DFT results

At the PBEsol level, La₂VWN₄ (lanthanum vanadium tungsten nitride) (space group Pmmm) (superlattice with a 3 + 3 repeat) shows a density of states within about 0.4 eV of the Fermi energy of 0.349 states/eV per atom, a Voigt–Reuss–Hill shear modulus of 128.7 GPa, a Hill-averaged Young's modulus of 316.1 GPa, a Poisson's ratio (Hill) of 0.228, a polycrystalline longitudinal elastic wave velocity vl of 6.491 km/s and a speed of sound (shear waves, polycrystal) of 3.855 km/s.

According to HSEsol, a 2D sheet of tantalum diselenide (TaSe₂) (bilayer, one layer rotated by 180°, Se directly above Se) has a workfunction of 4.8 eV.

At the r2SCAN+D3(BJ) level, D022 Pd₃Nb (space group I4/mmm) shows a density of states within about 0.4 eV of the Fermi energy of 0.466 states/eV per atom.

At the SCAN level, RuCoCaSiGe (space group P4mm) (superlattice with a 1 + 1 repeat) shows a density of states within about 0.4 eV of the Fermi energy of 0.603 states/eV per atom.

At the WC level, intermetallic BaLi₂Ga (space group R3̄m) (remark: doubtful: it includes the strain energy of another functional's geometry) shows an E_f of -0.2 eV atom⁻¹.

According to TPSS, intermetallic NbNiPd (space group Pmmm) (superlattice with a 1 + 1 repeat) has an E_f of -0.3 eV atom⁻¹.

According to PBEsol+DMFT, intermetallic MoWPt₄ (space group Pmmn) (superlattice with a 2 + 2 repeat) has a theoretical E_gap of 0.0 eV.

According to WC, Ga₆N₃P₂As (space group Pm) (remark: doubtful: it includes the strain energy of another functional's geometry) has an E_f of -0.3 eV atom⁻¹.